First-principles data

Formula, Case, Theory, d(Al–Cl) for the bond formed by the reaction [Å], Al-Cl Mayer bond order (bond formed by the reaction)
association complex formed by WH₂Cl₃ and AlH₃ in the gas phase before they exchange ligands to yield WH₃Cl₂ and AlH₂Cl, doublet state, ωB97X-D3(BJ), 3.32, 0.02
association complex formed by InHCl₂ and AlH₃ in the gas phase before they exchange ligands to yield InH₂Cl and AlH₂Cl, spin-zero state, ωB97X-D3(BJ), 4.33, 0.00